{"compound": "a-HfO2 (6.7 OH/nm²)", "system": "reaction HfCl4 → HfCl3* + Cl* at a full inhibitor layer of methanethiol (bound by MeSH + OH* → CH3S* + H2O; 3.3 per nm²), less one molecule per cell,, 1.19 nm² cell, gas at 10 Pa", "method": "transition-state theory on optB88-vdW//r2SCAN+rVV10", "remark": "not checked against measurements; one patch of a glass that a learned potential made; the product can fall back, so it assumes a further step that takes 1 s; with estimated vibrations", "log10 of the net rate per site in s⁻¹, ignoring competing reactions (150 °C)": -3.3, "log10 of the net rate per site in s⁻¹, ignoring competing reactions (250 °C)": -2.6, "log10 of the net rate per site in s⁻¹, ignoring competing reactions (350 °C)": -3.3}
{"compound": "a-SiO2 (4.1 OH/nm²)", "system": "reaction O-H* + Ru(tmm)(CO)3 → O-Ru(CO)3(tmm·H)* (Ru(tmm)(CO)3 = tricarbonyl(trimethylenemethane)ruthenium) at a full inhibitor layer of 1,3-diisopropylimidazol-2-ylidene (bound by IiPr + H* → C9H17N2*; 0.7 per nm²), 1.45 nm² cell, gas at 10 Pa", "method": "transition-state theory on HSE06-D3(BJ)//r2SCAN+rVV10", "remark": "not checked against measurements; one patch of a glass that a learned potential made; the product can fall back, so it assumes a further step that takes 1 s; the slab has a lower form; with estimated vibrations", "log10 of the net rate per site in s⁻¹, ignoring competing reactions (150 °C)": -6.8, "log10 of the net rate per site in s⁻¹, ignoring competing reactions (250 °C)": -8.0, "log10 of the net rate per site in s⁻¹, ignoring competing reactions (350 °C)": -9.0}
{"compound": "clean W(110) surface", "system": "reaction Mo(NMe2)4 → C8H23MoN4* + H* (by C-H scission; Mo(NMe2)4 = tetrakis(dimethylamido)molybdenum) at a full inhibitor layer of aniline (bound by aniline → C6H6N* + ½ H2; 2.7 per nm²), 1.48 nm² cell, gas at 10 Pa", "method": "transition-state theory on rev-vdW-DF2//r2SCAN+rVV10", "remark": "not checked against measurements; assumes that the H is carried off; the inhibitors move aside, over an unknown barrier; with estimated vibrations", "log10 of the net rate per site in s⁻¹, ignoring competing reactions (150 °C)": -10.0, "log10 of the net rate per site in s⁻¹, ignoring competing reactions (250 °C)": -9.3, "log10 of the net rate per site in s⁻¹, ignoring competing reactions (350 °C)": -8.8}